{"compound": "Bi in Si(001) under +1.5% strain exposed to Br at Δμ_Br = −0.45 eV", "method": "VASP (PBE)", "surface energy γ [J m⁻²]": 0.730, "chemical potential at which the surface clears [eV]": -0.963, "mean surface stress τ [N/m]": -0.0502, "distance to the nearest phase boundary [eV]": 0.47, "ΔE (segregation) [eV]": -2.01}